Relaxed structures from a DFT study of the gas-phase protolysis Rh(C2H4)2(acac) + HI → Rh(C2H4)2I + Hacac; Hacac: acetylacetone (enol), acac: acetylacetonate

They can include metastable forms and fragments. Learned potentials proposed many of the starting structures.

The products' complex (9 C, 16 H, 1 I, 2 O and 1 Rh atoms, singlet), relaxed in ωB97X-D3(BJ):
29
pbc="F F F"
Rh 1.53 0.357 -0.71
C 2.036 -1.651 -0.297
H 2.874 -2.016 -0.897
H 1.111 -2.23 -0.402
C 2.259 -0.881 0.85
H 3.277 -0.633 1.163
H 1.516 -0.869 1.656
C 3.422 1.284 -0.798
H 4.07 0.955 0.019
H 3.249 2.363 -0.855
C 3.248 0.486 -1.931
H 3.759 -0.478 -2.011
H 2.941 0.935 -2.879
C -4.597 -1.143 0.146
H -4.707 -2.225 0.321
H -5.067 -0.917 -0.824
H -5.11 -0.587 0.94
C -3.145 -0.796 0.08
O -2.482 -1.463 -0.846
C -2.547 0.137 0.898
H -3.155 0.664 1.633
C -1.161 0.467 0.771
C -0.566 1.575 1.583
H -1.187 1.834 2.451
H -0.476 2.449 0.916
H 0.454 1.308 1.895
O -0.438 -0.157 -0.055
I 0.435 2.372 -1.993
H -1.542 -1.139 -0.822
